Computed values

| compound | symmetry | case | theory | remark | result |
|---|---|---|---|---|---|
| H-terminated 4H-SiC(0001) (one H per surface Si atom) | - | reaction Si-H* + RuCp2 → Si-Ru(C5H5)* + CpH (RuCp2 = bis(cyclopentadienyl)ruthenium), 0.98 nm² surface unit cell, gas-phase pressure of 10 Pa | transition-state theory on ωB97M-V//r2SCAN+rVV10 | r2SCAN+rVV10 missed its lab check on sticking probabilities; a higher saddle may lie on the way; on the hexagonally stacked one of this polytype's two terraces | log10 of the net rate per site in s⁻¹ at 150 °C, for this reaction in the absence of competing ones -35.1; log10 of the net rate per site in s⁻¹ at 250 °C, for this reaction in the absence of competing ones -28.3; log10 of the net rate per site in s⁻¹ at 350 °C, for this reaction in the absence of competing ones -23.6; log10 of the net rate per site in s⁻¹ at 450 °C, for this reaction in the absence of competing ones -20.1 |
| gas-phase dissociation Zn(OH)(iPr-amd)⁺ → Zn(iPr-amd)⁺ + OH | - | iPr-amd: N,N'-diisopropylacetamidinato | ωB97M-V//ωB97X-D3(BJ) | not checked against measurements | dissociation energy D_0 3.22 eV |
| gas-phase reaction PtO2 → Pt + O2 | - | - | CCSD(T)//PBE0-D3(BJ) | the same calculation in ωB97M-V missed its lab check on main-group barriers | ΔH‡(298 K), single step 401.8 kJ mol⁻¹ |
| a-Al2O3 slab with 7.2 surface OH per nm² | - | reaction [C5H7O2]* + AlMe2(OiPr) → Me* + [C5H7O2]AlMe(OiPr)* (AlMe2(OiPr) = isopropoxodimethylaluminium) at a full inhibitor layer of acetylacetone (enol) (bound by Hacac + OH* → C5H7O2* + H2O; 3.6 per nm²), 1.11 nm² surface unit cell, gas-phase pressure of 10 Pa | transition-state theory on optB88-vdW//r2SCAN+rVV10 | not checked against measurements; a higher saddle may lie on the way; a product has no bond to the surface, and might desorb; an unconfirmed saddle; one patch of a glass that a learned potential made; the slab has a lower form; with estimated vibrations | log10 of the net rate per site in s⁻¹ at 150 °C, for this reaction in the absence of competing ones -14.9; log10 of the net rate per site in s⁻¹ at 250 °C, for this reaction in the absence of competing ones -10.5; log10 of the net rate per site in s⁻¹ at 350 °C, for this reaction in the absence of competing ones -9.4 |
| free pair of neutral gallium and tin atoms | - | lowest electronic state identified | scalar-relativistic r2SCAN | - | E(HOMO) at a distance of 0.3 Å -4.54 eV; E(HOMO) at a distance of 0.35 Å -2.78 eV; E(HOMO) at a distance of 0.4 Å -4.94 eV; E(HOMO) at a distance of 0.45 Å -1.04 eV; E(HOMO) at a distance of 0.5 Å -2.37 eV; E(HOMO) at a distance of 0.6 Å -2.36 eV |
| an intermediate of the gas-phase ligand exchange MoF6 + Al(N(CH3)2)3 → Mo(N(CH3)2)F5 + Al(N(CH3)2)2F | - | singlet, with both the old and the new bonds | ωB97X-D3(BJ) | - | entropy relative to the separated reactants at 298 K and 1 bar -191.9 J/(mol K); sum of Hirshfeld charges on the atoms of the first reactant -0.07 e |
| L12 LuAl3 | - | r2SCAN-optimized geometry | r2SCAN meta-GGA | - | ρ₀λ figure of merit in the constant-mean-free-path approximation 13.3 ×10⁻¹⁶ Ω m² |
| a-Ta2O5 slab with 4.7 surface OH per nm² | - | reaction O-H* + Hf(NMe2)4 → O-Hf(NMe2)3* + HNMe2 (Hf(NMe2)4 = tetrakis(dimethylamido)hafnium) at a full inhibitor layer of trimethoxy(propyl)silane (bound by Si(nPr)(OMe)3 + H* → SiC5H13O2* + CH4O; 1.6 per nm²), less one molecule per cell,, 1.27 nm² periodic slab model | r2SCAN+rVV10 | not checked against measurements; a higher saddle may lie on the way; an unconfirmed saddle; one patch of a glass that a learned potential made; the slab has a lower form | energy of the transition state with respect to the separated reactants -1.37 eV |
| polar orthorhombic (Pca21) Hf0.5Zr0.5O2 with Ce on 6.25% of the cation sites | - | (111) film at +2% biaxial strain, one quasi-random Hf15Zr15Ce2O64 cell | r2SCAN+rVV10 | - | volumetric mass density 7.978 g cm⁻³; effective polar phonon wavenumber 279 cm⁻¹ |
| cubic CoAl (cobalt aluminide) | Pm-3m, #221 | one B atom captured by the Co monovacancy, B coordinated by 8 Al and 6 Co, vacancy formation energy included, B from B2H6 releasing H2, removed Co referenced to elemental Co | r2SCAN meta-GGA | not checked against measurements; run without spin, though r2SCAN would give the crystal moments | dissolution energy neglecting zero-point vibrations 3.14 eV; solution energy E_sol including zero-point energy 2.75 eV |
| solid MgCl2 | R-3m | etch reaction MgCl2(s) + NMe3(g) → MgCl2(NMe3)(g) | r2SCAN+rVV10 | - | overall ΔE per removed atom 1.29 eV |
| gaseous Se(SiH3) | - | name: (silyl)selenium | ωB97X-D3(BJ) | - | net Hirshfeld charge on the Se atom -0.07 e; silyl Hirshfeld charge 0.07 e; Hirshfeld spin population on the Se atom 0.91; Hirshfeld spin population of the silyl group 0.09 |
| aqueous species CrCl4(H2O)2⁻ | - | octahedral quartet, three unpaired electrons | B3LYP-D4/C-PCM with 12 explicit outer waters | - | mean bond length ⟨Cr–Cl⟩ 2.385 Å; mean chromium–oxygen distance for inner-sphere water ligands 2.016 Å; no. of H-bonds donated to outer H₂O 4; number of HOH···solute hydrogen bonds from the outer waters 7 |
| adsorbed HCl on β-Ga2O3(010) after fluorination to 2.9 terminal plus 8.7 bridging F per nm² | - | molecular adsorption, coverage 0.73 nm⁻² | r2SCAN+rVV10 | partly dissociated, with a bond stretched by over 18%; the surface is metastable, as it has a lower form | slab deformation energy 0.72 eV; E(adsorbate in adsorbed geometry) − E(relaxed free adsorbate) 0.63 eV; interaction energy of adsorbate and substrate frozen in their adsorbed geometries -2.40 eV; nonlocal dispersion component of E_ads -0.15 eV; zero-point vibrational energy difference upon adsorption 0.05 eV; highest harmonic vibrational frequency of the adsorbate 1202 cm⁻¹ |
| amorphous Si3N4 surface with 4.3 NH2 nm⁻² and 4.3 NH nm⁻² | - | reaction N-H* + Hf(MeCp)2Me(OMe) → N-Hf(MeCp)2(OMe)* + CH4 (Hf(MeCp)2Me(OMe) = methoxo(methyl)bis(methylcyclopentadienyl)hafnium), 1.16 nm² surface unit cell, gas-phase pressure of 10 Pa | transition-state theory on r2SCAN+rVV10 | this method missed its lab check on sticking probabilities; its edge-sharing tetrahedra may be unusually reactive; one patch of a glass that a learned potential made; the slab has a lower form; with estimated vibrations | log10 of the prefactor of the reaction from the adsorbed state in s⁻¹ at 250 °C 11.1; log10[k(250 °C)/s⁻¹] for the adsorbed precursor state reacting 1.8 |
| C2H2* → CHC* + H* on the Si-terminated TaSi2(10-12) surface | - | - | r2SCAN+rVV10//rev-vdW-DF2 | not checked against measurements | energy change of the surface reaction, each species adsorbed on its own -0.14 eV |
| wurtzite Al0.67Sc0.33N with La on 8.33% of the cation sites | - | (0001) film at +3% biaxial strain, one quasi-random Al28Sc16La4N48 cell | r2SCAN+rVV10 | - | mean Al charge state from Bader partitioning, positive for electron loss 2.48 e; mean Sc charge state from Bader partitioning, positive for electron loss 1.89 e; mean La charge state from Bader partitioning, positive for electron loss 1.80 e; mean N charge state from Bader partitioning, positive for electron loss -2.23 e |
| perovskite compound LaScO3 | - | (111) film biaxially strained by -2%, P21/c structure, pseudo-cubic cell with a ≤ b ≤ c, single domain, clamped at constant strain, 0 K | DFT-LDA | not checked against measurements | mean zero-frequency dielectric permittivity ε(0) 27.4; static out-of-plane permittivity 28.0; static k-value in the a direction 27.3; static relative permittivity along the b axis 27.4; static dielectric constant along c 27.4 |
| hexagonal TaN (tantalum nitride) | P-6m2, #187 | ruthenium diffusion by exchange with a vacancy, on the N sublattice, in a pair with one N vacancy | RPBE on r2SCAN geometries | the same calculation in r2SCAN missed its lab check; may not be converged with the cell's size | extrinsic diffusion activation energy (fixed vacancy concentration) 1.47 eV |
| free pair of neutral strontium and zirconium atoms | - | lowest-energy electronic solution found, interaction potential in units of the bare nucleus–nucleus Coulomb energy | scalar-relativistic r2SCAN | not checked against measurements | screening function φ(0.7 Å) 0.0241; screening function φ(0.8 Å) 0.0175; screening function φ(0.9 Å) 0.0128; screening function φ(1 Å) 0.00933 |
| electron-impact dissociative attachment of IrBr4 gas forming IrBr3 and Br⁻ | - | - | B2GP-PLYP-D3(BJ)//ωB97X-D3(BJ) | not checked against measurements; a ground state's spin is unsure | thermochemical onset at 0 K -1.20 eV |
| hydroxylated α-cristobalite SiO2(101) (single silanols, 4.9 OH/nm²) | - | band of the antisymmetric N-H stretch of NH2 bonded to Mo (one mode per cell) at the reacting site after the step O-MoCl4* + NH3 → O-MoCl3(NH2)* + HCl (earlier: MoCl5 binds at O-H and loses Cl as HCl), slab model with a cell area of 1.6 nm² | rev-vdW-DF2 | the product may have lower forms | average bond length for the stretching mode 1.027 Å |
| H-covered Ge(111) | - | reaction SiH2Cl2(g) + H* → SiH2Cl* + HCl(g) (exchange with a surface group; the two bonds swap partners) at a surface Ge atom, 1.25 nm² simulation cell | transition-state theory on r2SCAN+rVV10 | not checked against measurements | log10 of the number of barrier crossings per second per free site from the gas at 1 Torr, 300 °C -13.1; log10 of the number of barrier crossings per second per free site from the gas at 1 Torr, 400 °C -10.8; log10 of the number of barrier crossings per second per free site from the gas at 1 Torr, 500 °C -9.1; log10 of the rate constant in s⁻¹ from the adsorbed state at 300 °C -3.9; log10 of the rate constant in s⁻¹ from the adsorbed state at 400 °C -1.4 |
| reaction AlH3(N(CH3)3)* → AlH2(N(CH3)3)* + H* on Al/Sc-terminated Al3Sc(111) precovered with 16.4 Al per nm² | - | periodic surface cell of 1.16 square nanometres | rev-vdW-DF2 | this method missed its lab check on clean surfaces' barriers; the barrier may be too high, as the path starts above the reactants' lowest state; the surface itself rearranges | apparent activation barrier, referenced to the gas-phase reactant -0.74 eV |